Calculated properties

[HSE06 on r2SCAN geometries] non-crystalline In-Ga oxide of metal composition In:Ga = 1:5, Ga atom (bonded to 5 O; 2.62 Å from the defect) at interstitial H (charge +1; as a hydroxyl; nearest metals Ga at 2.4 Å, Ga at 2.5 Å, Ga at 2.6 Å, Ga at 3.0 Å and Ga at 3.4 Å) (remark: such values missed their lab check; a learned potential made the glass): quadrupole coupling C_Q of ⁷¹Ga = 12.3 MHz
[LAK on r2SCAN geometries] amorphous In-Ga-Zn oxide (In:Ga:Zn = 1:4:1), Ga atom (bonded to 4 O; 2.70 Å from the defect) at an O vacancy holding one H (charge -1; as H on metal; the missing O was bonded to 2 Ga and 1 Zn; nearest metals Ga at 1.3 Å, Ga at 1.7 Å, Zn at 2.1 Å, Ga at 3.0 Å and Ga at 3.5 Å) (remark: such values missed their lab check; a learned potential made the glass; metals trap two of the electrons, and in HSE06 such forms are almost never as stable as charge +1; the sign means little, as η is near 1): quadrupole coupling C_Q of ⁷¹Ga = 16.2 MHz
[LAK on r2SCAN geometries] amorphous Ga2O3, Ga atom (bonded to 4 O; 2.96 Å from the defect) at interstitial H (charge +1; as a hydroxyl; nearest metals Ga at 2.4 Å, Ga at 2.5 Å, Ga at 2.7 Å, Ga at 3.0 Å and Ga at 3.5 Å) (remark: such values missed their lab check; a learned potential made the glass; includes a lasting rearrangement of the glass; the sign means little, as η is near 1): quadrupole coupling C_Q of ⁷¹Ga = 18.7 MHz
[HSE06 on r2SCAN geometries] a-InGaZnO (In:Ga:Zn = 3:2:1), Ga atom (bonded to 5 O; 3.38 Å from the defect) at an O vacancy (charge +2; the missing O was bonded to 3 In and 1 Zn; nearest metals In at 2.3 Å, In at 2.3 Å, Zn at 2.5 Å, In at 2.5 Å and Ga at 3.4 Å) (remark: such values missed their lab check; a learned potential made the glass; includes a lasting rearrangement of the glass): quadrupole coupling C_Q of ⁷¹Ga = -13.1 MHz
[LAK on r2SCAN geometries] non-crystalline Ga-Zn oxide of metal composition Ga:Zn = 1:5, Ga atom (with a share of the trapped electrons; neighbours O at 1.85, 1.93 and 1.96 Å; nearest metal Ga at 2.58 Å; 1.58 Å from the defect) at an O vacancy holding one H (charge -1; as H on metal; the missing O was bonded to 2 Ga and 1 Zn; nearest metals Ga at 1.4 Å, Ga at 1.6 Å, Zn at 1.7 Å, Zn at 3.2 Å and Zn at 3.3 Å) (remark: such values missed their lab check; a learned potential made the glass; it may ionize in a larger cell; metals trap two of the electrons, and in HSE06 such forms are almost never as stable as charge +1): quadrupole coupling C_Q of ⁷¹Ga = -29.6 MHz, field-gradient asymmetry η = 0.33
[DFT (r2SCAN)] non-crystalline Ga-Zn oxide of metal composition Ga:Zn = 2:1, Ga atom (bonded to 4 O; 3.24 Å from the defect) at interstitial H (charge -1; as H on metal; nearest metals Zn at 1.6 Å, Zn at 1.7 Å, Zn at 2.8 Å, Ga at 3.0 Å and Zn at 3.1 Å) (remark: such values missed their lab check; a learned potential made the glass; usually not the lowest form at this charge): quadrupole coupling C_Q of ⁷¹Ga = 18.2 MHz, field-gradient asymmetry η = 0.40
[HSE06 on r2SCAN geometries] amorphous InGaZnO4 (cooled at 3 K/ps), Ga atom (bonded to 4 O at 1.81 to 1.96 Å), defect-free, quenched sample 6 (remark: such values missed their lab check; a learned potential made the glass): quadrupole coupling C_Q of ⁷¹Ga = -27.3 MHz
[DFT (r2SCAN)] a-InGaZnO (In:Ga:Zn = 1:3:6), Ga atom (bonded to 4 O; 3.81 Å from the defect) at an O vacancy (charge +2; the missing O was bonded to 1 Ga and 3 Zn; nearest metals Zn at 2.0 Å, Zn at 2.0 Å, Ga at 2.2 Å, Zn at 2.8 Å and Ga at 3.0 Å) (remark: such values missed their lab check; a learned potential made the glass; includes a lasting rearrangement of the glass): quadrupole coupling C_Q of ⁷¹Ga = 19.3 MHz, field-gradient asymmetry η = 0.55
[DFT (r2SCAN)] non-crystalline In-Ga oxide of metal composition In:Ga = 2:1, Ga atom (bonded to 5 O; 3.89 Å from the defect) at an O vacancy with one H 2.8 Å away (charge -1; as H on metal; the missing O was bonded to 2 In and 2 Ga; the metals nearest to the vacant site are In at 1.8 Å, Ga at 1.9 Å, In at 2.2 Å, Ga at 2.5 Å and Ga at 3.6 Å) (remark: such values missed their lab check; a learned potential made the glass; metals trap two of the electrons, and in HSE06 such forms are almost never as stable as charge +1; includes a lasting rearrangement of the glass): quadrupole coupling C_Q of ⁷¹Ga = -16.7 MHz, field-gradient asymmetry η = 0.38
[LAK on r2SCAN geometries] amorphous In-Ga-Zn oxide (In:Ga:Zn = 3:1:2), Ga atom (bonded to 4 O; 2.62 Å from the defect) at an O vacancy with one H 2.1 Å away (charge -1; as H on metal; the missing O was bonded to 3 In; the metals nearest to the vacant site are In at 1.8 Å, In at 2.1 Å, In at 2.5 Å, In at 3.7 Å and In at 3.7 Å) (remark: such values missed their lab check; a learned potential made the glass; the structure isn't a minimum in HSE06; it may ionize in a larger cell; metals trap two of the electrons, and in HSE06 such forms are almost never as stable as charge +1; the sign means little, as η is near 1): quadrupole coupling C_Q of ⁷¹Ga = -13.9 MHz
[HSE06 on r2SCAN geometries] amorphous Ga-Zn oxide (Ga:Zn = 5:1), Ga atom (bonded to 5 O at 1.85 to 2.20 Å), defect-free, quenched sample 4 (remark: such values missed their lab check; a learned potential made the glass): quadrupole coupling C_Q of ⁷¹Ga = 20.0 MHz
[HSE06 on r2SCAN geometries] amorphous In-Ga-Zn oxide (In:Ga:Zn = 2:1:1), Ga atom (bonded to 4 O; 3.89 Å from the defect) at an O vacancy with one H 3.7 Å away (charge -1; as H on metal; the missing O was bonded to 1 In, 1 Ga and 1 Zn; the metals nearest to the vacant site are In at 2.2 Å, In at 2.6 Å, Ga at 3.3 Å, Zn at 3.6 Å and Ga at 3.8 Å) (remark: such values missed their lab check; a learned potential made the glass; it may ionize in a larger cell; metals trap two of the electrons, and in HSE06 such forms are almost never as stable as charge +1; includes a lasting rearrangement of the glass): quadrupole coupling C_Q of ⁷¹Ga = -20.3 MHz
[HSE06 on r2SCAN geometries] a-InGaZnO (In:Ga:Zn = 1:2:1), Ga atom (bonded to 4 O; 2.30 Å from the defect) at interstitial H (charge +1; as a hydroxyl; nearest metals Ga at 2.3 Å, Ga at 2.6 Å, In at 2.7 Å, Ga at 2.8 Å and In at 3.0 Å) (remark: such values missed their lab check; a learned potential made the glass): quadrupole coupling C_Q of ⁷¹Ga = -23.9 MHz
[DFT (r2SCAN)] non-crystalline In-Ga oxide of metal composition In:Ga = 1:2, Ga atom (bonded to 4 O; 2.35 Å from the defect) at an O vacancy holding two H (charge +2; as one H on metal and a hydroxyl; the missing O was bonded to 2 In and 1 Ga; nearest metals Ga at 1.9 Å, In at 2.3 Å, In at 2.4 Å, In at 3.4 Å and Ga at 3.5 Å) (remark: such values missed their lab check; a learned potential made the glass; includes a lasting rearrangement of the glass; the sign means little, as η is near 1): quadrupole coupling C_Q of ⁷¹Ga = -16.5 MHz, field-gradient asymmetry η = 0.94
[LAK on r2SCAN geometries] a-InGaZnO (In:Ga:Zn = 5:1:6), Ga atom (bonded to 4 O; 2.62 Å from the defect) at interstitial H (charge -1; as a hydroxyl; nearest metals Zn at 2.5 Å, Zn at 2.6 Å, Ga at 2.6 Å, Zn at 2.7 Å and Zn at 3.0 Å) (remark: such values missed their lab check; a learned potential made the glass; it may ionize in a larger cell; metals trap two of the electrons, and in HSE06 such forms are almost never as stable as charge +1; includes a lasting rearrangement of the glass): quadrupole coupling C_Q of ⁷¹Ga = 20.9 MHz
[LAK on r2SCAN geometries] a-InGaZnO (In:Ga:Zn = 2:3:1), Ga atom (bonded to 5 O; 3.95 Å from the defect) (the higher in coupling of 2 such) at an O vacancy holding one H (charge +1; as H on metal; the missing O was bonded to 1 In, 1 Ga and 1 Zn; nearest metals In at 1.7 Å, Zn at 2.1 Å, Ga at 2.4 Å, In at 3.2 Å and In at 3.4 Å) (remark: such values missed their lab check; a learned potential made the glass; includes a lasting rearrangement of the glass): quadrupole coupling C_Q of ⁷¹Ga = 17.2 MHz